Simulation summary

## AlGaInAs3 (Imm2, #44), Se_As (next to 2 Al and 2 In), doped with 6.67% selenium
rev-vdW-DF2 results
calculated highest occupied to lowest unoccupied eigenvalue gap: 0.000 eV

## PtHfSi (Pnma, #62), neutral V_Pt, supercell of 24 atoms
DFT-HSE06 results
calculated highest occupied to lowest unoccupied eigenvalue gap: 0.000 eV

## cuprous hydride (P63mc, #186), neutral H_i, supercell of 48 atoms
DFT-PBEsol results
calculated highest occupied to lowest unoccupied eigenvalue gap: 0.000 eV

## Al4As3Bi (P3m1, #156), neutral V_Al (site 3 of 4), supercell of 32 atoms
DFT-PBEsol results
calculated highest occupied to lowest unoccupied eigenvalue gap: 0.000 eV